{"formula": "tetragonal Ir5Sn7 intermetallic", "sg": "No. 107", "case": "Bi_Sn center (site 1 of 3), 1-in-21 replacement", "xc": "mBEEF", "density of states within about 0.4 eV of the Fermi energy [states/eV per atom]": 0.341}
{"formula": "triclinic Cl2Ge2O2Zn", "sg": "No. 2", "xc": "r2SCAN+rVV10", "conduction-band effective mass [m_0]": 0.64}
{"formula": "tetragonal SrRh2Al2 intermetallic", "sg": "No. 129", "case": "(100) surface, t_film = 8.6 Å", "xc": "DFT-LDA", "density of states within about 0.2 eV of the Fermi energy [states/eV per atom]": 0.509}
{"formula": "orthorhombic NaSrRu2O6 (sodium strontium ruthenium oxide)", "sg": "No. 26", "case": "neutral V_Na center, supercell size: 40 atoms", "xc": "DFT (PBEsol)", "remark": "doubtful", "density of states within about 0.4 eV of the Fermi energy [states/eV per atom]": 0.695, "spin polarization around the Fermi energy [%]": 9.78, "total magnetic moment per cell [Bohr magnetons]": 7.497}
{"formula": "tetragonal BaAgGaGe2 (barium silver gallium germanide)", "sg": "No. 119", "xc": "r2SCAN meta-GGA", "heat of formation [eV/atom]": -0.4}
{"formula": "orthorhombic SrGaBi intermetallic", "sg": "No. 62", "case": "(010) surface, t_film = 9.7 Å", "xc": "DFT (PBEsol)", "surface formation energy [J m⁻²]": 0.6}
{"formula": "cubic NbRu2Fe intermetallic", "sg": "No. 225", "case": "neutral Nb_Ru center, supercell size: 32 atoms", "xc": "SCAN+rVV10", "density of states within about 0.4 eV of the Fermi energy [states/eV per atom]": 0.520, "spin polarization around the Fermi energy [%]": -23.63, "total magnetic moment per cell [Bohr magnetons]": 35.01, "largest atomic spin magnetic moment [Bohr magnetons]": 3.431}
{"formula": "monoclinic NbV3O8 (niobium vanadium oxide)", "sg": "No. 6", "xc": "HSE06 hybrid DFT", "magnetic moment per atom [μ_B/atom]": 0.3}
{"formula": "tetragonal InGa5P6 (indium gallium phosphide)", "sg": "No. 115", "case": "neutral Cu_i center, pure-element reservoirs, 24-atom supercell", "xc": "r2SCAN meta-GGA", "E_form [eV]": 2.3}
{"formula": "orthorhombic LiZrCu2Au2 intermetallic", "sg": "No. 44", "xc": "HSE06 hybrid DFT", "calculated VBM–CBM gap [eV]": 0.0}
{"formula": "PdZnIn4", "sg": "P4/mmm", "case": "(101) surface, 7.4 Å film", "xc": "EV93", "work function [eV]": 3.5}
{"formula": "tetragonal Y4ScS4 (yttrium scandium sulfide)", "sg": "No. 87", "case": "(100) surface, t_film = 8.4 Å", "xc": "r2SCAN meta-GGA", "average nearest-neighbour interatomic distance [Å]": 2.608, "film thickness (nucleus to nucleus) [Å]": 8.002, "minimum interatomic distance [Å]": 2.445}
{"formula": "tetragonal TiW2 intermetallic", "sg": "No. 139", "case": "(110) surface, t_film = 11.1 Å", "xc": "rev-vdW-DF2", "calculated VBM–CBM gap [eV]": 0.0}
{"formula": "tetragonal Mg3TaIr4 intermetallic", "sg": "No. 123", "case": "Pt_Ir center, 1-in-16 replacement", "xc": "DFT-LDA", "density of states within about 0.4 eV of the Fermi energy [states/eV per atom]": 0.234}
{"formula": "triclinic MnIr2Ni6 intermetallic", "sg": "No. 2", "xc": "vdW-DF-C09", "remark": "not the ground state", "density of states within about 0.2 eV of the Fermi energy [states/eV per atom]": 1.667, "spin polarization around the Fermi energy [%]": 3.67, "largest atomic spin magnetic moment [Bohr magnetons]": 2.828}
{"formula": "Sc2InN", "sg": "Cmcm", "case": "(001) surface, 11.2 Å film", "xc": "DFT (PBEsol)", "work function [eV]": 3.4}